DFT results

L-Mg$_2$NF, -1% biaxial strain in the (110) plane; GGA-PBEsol; lowest Γ-point phonon frequency excluding acoustic modes (imaginary reported as negative) 112.3 cm⁻¹; average lattice thermal conductivity at 300 K 15.86 W m-1 K-1; in-plane (⊥ c) lattice thermal conductivity at 300 K 18.12 W m-1 K-1; c-axis component of the lattice thermal conductivity tensor at 300 K 11.35 W m-1 K-1; direction-averaged lattice contribution to the thermal conductivity at 300 K with every element isotopically pure 16.19 W m-1 K-1
La3YO8 (space group Cm); r²SCAN; atomic volume 15 Å³/atom
AlSnO$_3$ (space group No. 162); DFT-LDA; m$_h$* (harmonic average over directions) 0.548 m₀
Ti$_4$PdAg$_3$ (space group No. 123), on the lattice of Sc4PdAg3; AM05; near-Fermi-level density of states (DOS, window half-width ≈ 0.2 eV) 1.462 states/eV per atom; spin polarization around the Fermi energy 21.94 %; max. atomic spin moment m$_s$ 1.030 Bohr magnetons